Simulation summary

At the GGA-PBEsol level, GaPd₂Sc₆Sn₃ (space group No. 107) shows a density of electronic states g(E) within roughly 0.4 eV on either side of the Fermi level of 0.798 states/eV per atom, an arithmetic mean of the Voigt and Reuss shear moduli of 30.29 GPa, a Young's modulus (Voigt–Reuss–Hill average) of 81.21 GPa, an ω_max(Γ) of the simulation cell of 246.7 cm-1, an enthalpy of mixing ΔH_mix from the P4/mmm end members Sc₃PdGa₂ and Sc₃PdSn₂ of 11.52 meV/atom and a ν_VRH of 0.341.

At the WC level, CaO₆RuSr₂ (space group No. 225) (remark: not the ground state) shows a density of electronic states g(E) within roughly 0.4 eV on either side of the Fermi level of 0.377 states/eV per atom, a spin polarisation in the vicinity of the Fermi level of 55.59 % and a largest local magnetic moment (spin contribution) of 0.909 μ_B.

At the r2SCAN+SOC level, a neutral N-on-Al antisite (N_Al) (next to 4 C) in AlCNNb (space group No. 156) (supercell size: 36 atoms) shows a density of electronic states g(E) within roughly 0.4 eV on either side of the Fermi level of 0.171 states/eV per atom.

At the HSE level, a Ge-for-Sn substitution (Ge_Sn) (site 1 of 2) in AgCu₄Ni₈Sn₃ (space group No. 47) (1 in every 6 substituted) shows a density of electronic states g(E) within roughly 0.4 eV on either side of the Fermi level of 0.286 states/eV per atom.